We ran SevenNet-0 (machine-learned potential) on Ba₄SrO₅ (space group I4/mmm, No. 139) and found that its elastic stiffness constant C44 is 31.75 GPa.
When lithium indium disulfide (space group P3m1, No. 156) is calculated with MACE-MPA-0 (machine-learned potential), the elastic stiffness constant C44 is 12.10 GPa, the Poisson's ratio from the Hill-averaged bulk and shear moduli is 0.309, the longitudinal wave speed cL in a polycrystal is 4.082 km s⁻¹, the shear sound speed (polycrystalline) is 2.145 km s⁻¹ and the Debye temperature derived from elastic moduli is 248.7 K.
When MnTi₂SnO₆ (space group R3, No. 146) is calculated with SevenNet-0 (machine-learned potential), the elastic stiffness constant C44 is 31.68 GPa, the Poisson's ratio from the Hill-averaged bulk and shear moduli is 0.348, the longitudinal wave speed cL in a polycrystal is 5.918 km s⁻¹, the shear sound speed (polycrystalline) is 2.858 km s⁻¹ and the Debye temperature derived from elastic moduli is 415.6 K.
We ran MACE-MPA-0 (machine-learned potential) on LiAgTa₂O₆ (space group R3, No. 146) and found that its elastic stiffness constant C44 is 57.71 GPa, its Poisson's ratio from the Hill-averaged bulk and shear moduli is 0.258, its longitudinal wave speed cL in a polycrystal is 4.992 km s⁻¹, its shear sound speed (polycrystalline) is 2.849 km s⁻¹ and its Debye temperature derived from elastic moduli is 412.8 K.